Simulation summary

Task: estimate the r2SCAN+rVV10 with independent particles and HSE06's gap result for α-LaS2 (P2_1/c).
Answer: high-frequency dielectric constant ε∞ in the independent-particle approximation 7.52, spread of the absorption onset energy E_onset between polarisations 0.06 eV, theoretical maximum solar cell efficiency for a film 500 nm thick 4.0 % and α(589 nm) 0.02 per μm

Q: What does r2SCAN+rVV10 with independent particles and HSE06's gap give for SrTiCl6 (P1)?
A: The high-frequency dielectric constant ε∞ in the independent-particle approximation is 3.80, the Vd is 12.0, the spread of the absorption onset energy E_onset between polarisations is 0.08 eV, the theoretical maximum solar cell efficiency for a film 500 nm thick is 1.4 % and the α(589 nm) is 0.00 per μm.

Q: What does r2SCAN with independent particles and r2SCAN+D4's gap give for TeSe2 (C2) (gap: own, wavelength: 589, thickness: 500)?
A: The high-frequency dielectric constant ε∞ in the independent-particle approximation is 15.48.

Q: What does r2SCAN+D4 with independent particles and r2SCAN+D4's gap give for LaLuCCl2 (P3m1)?
A: The high-frequency dielectric constant ε∞ in the independent-particle approximation is 7.24 and the spread of the absorption onset energy E_onset between polarisations is 0.09 eV.